Simulation summary

When heavily N-doped diamond (Fd-3m, doping concentration 2.8 × 10²¹ cm⁻³, 1.56% of C lattice sites) (neutral dopants in a periodic supercell, lattice constants fixed at the undoped r2SCAN values, 3m site symmetry, without SOC) is calculated with HSE06 on r²SCAN geometries (remark: not checked against measurements; one dopant per cell can't show mixed charge states), the number of free carriers per dopant in the host's bands is 0.00.
We ran r2SCAN meta-GGA on SiGe (F-43m) at a substitutional Sn doping level of 8.7×10²⁰ cm⁻³ (Ge-site dopant fraction x = 3.7%) (ordered alloy, periodically repeated neutral dopants, lattice constants fixed at the undoped r2SCAN values, no SOC) (remark: not checked against measurements) and found that its number of free carriers per dopant in the host's bands is 0.00.
When 3C-SiC (F-43m) with Sn on 1.56% of the C sites (7.6×10²⁰ cm⁻³) (periodic array of neutral dopants, at the undoped r2SCAN lattice, no spin-orbit coupling) is calculated with TASK on r²SCAN geometries (remark: not checked against measurements), the number of free carriers per dopant in the host's bands is 0.00.
When InGaZnO4 in the R3m structure with 11.1% Al occupancy of the Ga positions (dopant density 1.4×10²¹ cm⁻³) (crystal with separate Ga and Zn layers, neutral dopants in a periodic supercell, undoped r2SCAN lattice parameters, without SOC) is calculated with TASK on r²SCAN geometries (remark: not checked against measurements), the number of free carriers per dopant in the host's bands is 0.00.
When P42/mnm SnO2 with [Se_O] = 1.1×10²¹ cm⁻³ (2.08% of O sites) (periodic array of neutral dopants, at the undoped r2SCAN lattice, site symmetry m, no spin-orbit coupling) is calculated with r2SCAN meta-GGA (remark: not checked against measurements; another form is close in energy, and other methods may prefer it), the number of free carriers per dopant in the host's bands is 0.00.
When P42/mnm SnO2 with [Ce_Sn] = 1.1×10²¹ cm⁻³ (4.17% of Sn sites) (without spin-orbit coupling, periodic arrangement of neutral dopant atoms, undoped bulk r2SCAN cell dimensions) is calculated with LAK on r²SCAN geometries (remark: not checked against measurements), the number of free carriers per dopant in the host's bands is 0.00.
When β-Ga2O3 (C2/m) with Al on 8.33% of the Ga sites (3.2×10²¹ cm⁻³) (periodic array of neutral dopants, site beside 6 O, at the undoped r2SCAN lattice, site symmetry m, no spin-orbit coupling) is calculated with TASK on r²SCAN geometries (remark: not checked against measurements; another form is close in energy, and other methods may prefer it), the number of free carriers per dopant in the host's bands is 0.00.